DFT results

barium tin germanide BaSnGe2 (Cmcm, #63), (001)-oriented surface, 7.8 Å thick layer
functional: revPBE+D3(BJ)
surface energy: 0.81 J/m^2

Ta3Ge2Si4 (C2, #5), (001)-oriented surface, 20.0 Å thick layer
functional: PET-OMat-S (machine-learned potential)
surface energy: 1.61 J/m^2